Simulation summary

PET-OMat-S (machine-learned potential) run on Ir₆Zn₃ZrAl₂ (Immm) finished: isotropic aggregate VS = 2.627 km/s, Debye characteristic temperature from elastic data = 357.7 K
rVV10+U run on Cu₂MgSiSeSTe₂ (Cm) finished: isotropic aggregate VS = 2.172 km/s, Debye characteristic temperature from elastic data = 247.6 K
MACE-MPA-0 (machine-learned potential) run on BiSbO₃ (Pna2₁) finished: isotropic aggregate VS = 1.638 km/s, Debye characteristic temperature from elastic data = 198.3 K
r²SCAN run on Gd₃RbK₂S₆ (C2/m) finished: isotropic aggregate VS = 2.601 km/s, Debye characteristic temperature from elastic data = 285.9 K
PBEsol run on ordered Sn₀.₃Si₀.₇ (Imm2) finished: isotropic aggregate VS = 3.174 km/s, Debye characteristic temperature from elastic data = 365.6 K
PET-OMat-S (machine-learned potential) run on La2Mn3CoGe4 (C222) finished: isotropic aggregate VS = 2.530 km/s, Debye characteristic temperature from elastic data = 318.9 K
PBEsol run on SnSi₆C₇ (R3m) finished: isotropic aggregate VS = 6.342 km/s, Debye characteristic temperature from elastic data = 933.9 K
HSE06 run on MgCu₂SiS₂Se₂ (Fmm2) finished: isotropic aggregate VS = 2.625 km/s, Debye characteristic temperature from elastic data = 319.7 K
vdW-DF3-opt2 run on BeZn₂S₃ (Imm2) finished: isotropic aggregate VS = 3.368 km/s, Debye characteristic temperature from elastic data = 429.4 K
PBEsol run on In₂Al₅Sb₇ (R3m) finished: isotropic aggregate VS = 2.364 km/s, Debye characteristic temperature from elastic data = 250.5 K
MACE-MPA-0 (machine-learned potential) run on Zn2AlGa3O8 (R-3m) finished: isotropic aggregate VS = 3.722 km/s, Debye characteristic temperature from elastic data = 564.4 K
PBEsol run on Sc2S2Se (Immm) finished: isotropic aggregate VS = 3.216 km/s, Debye characteristic temperature from elastic data = 379.5 K
PBEsol run on ordered MoAs₀.₂₅P₁.₇₅ (P3m1) finished: isotropic aggregate VS = 3.660 km/s, Debye characteristic temperature from elastic data = 479.2 K
PET-MAD-S 1.6 (machine-learned potential) run on Ba3Pt2AuAs3 (R32) finished: isotropic aggregate VS = 1.879 km/s, Debye characteristic temperature from elastic data = 209.1 K
PBEsol run on La2MnZnN (P4/mmm) finished: isotropic aggregate VS = 2.601 km/s, Debye characteristic temperature from elastic data = 317.3 K
MACE-MPA-0+D3(BJ) (machine-learned potential) run on Li4Zn4AsP3 (Cm) finished: isotropic aggregate VS = 2.911 km/s, Debye characteristic temperature from elastic data = 392.1 K
PBEsol run on HgPb₂I₃Cl (Cm) finished: isotropic aggregate VS = 0.680 km/s, Debye characteristic temperature from elastic data = 63.46 K
PBEsol run on Al₂NP (Pmm2) finished: isotropic aggregate VS = 4.389 km/s, Debye characteristic temperature from elastic data = 596.9 K
PET-OMAD-S (machine-learned potential) run on TaNb3Pt4 (Fmm2) finished: isotropic aggregate VS = 2.522 km/s, Debye characteristic temperature from elastic data = 333.7 K
PBEsol run on In6P3SbAs2 (C2/m) finished: isotropic aggregate VS = 2.162 km/s, Debye characteristic temperature from elastic data = 256.2 K
PBEsol run on Rb₂ScInI₄Br₂ (P1̄) finished: isotropic aggregate VS = 1.148 km/s, Debye characteristic temperature from elastic data = 112.0 K
GFN1-xTB (tight binding) run on B₅N₄P (I4̄) finished: isotropic aggregate VS = 8.948 km/s, Debye characteristic temperature from elastic data = 1531 K
MACE-MPA-0 (machine-learned potential) run on Ba₄Li₃AgP₄ (Imm2) finished: isotropic aggregate VS = 2.477 km/s, Debye characteristic temperature from elastic data = 277.6 K
PBEsol run on Mg4Cu4AsP3 (I4mm) finished: isotropic aggregate VS = 3.031 km/s, Debye characteristic temperature from elastic data = 407.4 K
PBEsol run on Ba2TaNbO7 (Cm) finished: isotropic aggregate VS = 1.767 km/s, Debye characteristic temperature from elastic data = 218.3 K
MACE-MPA-0 (machine-learned potential) run on Mg4ZnS2Te2Se (Cm) finished: isotropic aggregate VS = 2.271 km/s, Debye characteristic temperature from elastic data = 251.4 K
PBEsol run on FeCo₂Mg₄ (I4/mmm) finished: isotropic aggregate VS = 2.735 km/s, Debye characteristic temperature from elastic data = 361.5 K
SevenNet-l3i5+D3(BJ) (machine-learned potential) run on Be₄SO₃ (P4̄3m) finished: isotropic aggregate VS = 6.004 km/s, Debye characteristic temperature from elastic data = 988.2 K
PBEsol run on Pb₂BiNbO₆ (C2/m) finished: isotropic aggregate VS = 1.911 km/s, Debye characteristic temperature from elastic data = 261.3 K
HISS run on CaFe₂Al₃ (P4/mmm) finished: isotropic aggregate VS = 3.788 km/s, Debye characteristic temperature from elastic data = 485.7 K
PET-OMat-S (machine-learned potential) run on Mg2Cd3SeS4 (Cm) finished: isotropic aggregate VS = 2.132 km/s, Debye characteristic temperature from elastic data = 242.0 K
GFN1-xTB (tight binding) run on B₅N₂P₂As (I4̄m2) finished: isotropic aggregate VS = 6.618 km/s, Debye characteristic temperature from elastic data = 1017 K